Calculated properties

Pd2Pt6Si [Immm, orthorhombic] | SOGGA (remark: doubtful: the cell and its end members may not have kept one structure) | energy of mixing from Pd8Si and Pt8Si in the I4/mmm structure 1.840 meV/atom
Pd4Pt4Si [Cm] | DFT (PBEsol) (remark: doubtful: the cell and its end members may not have kept one structure) | energy of mixing from Pd8Si and Pt8Si in the I4/mmm structure -15.45 meV/atom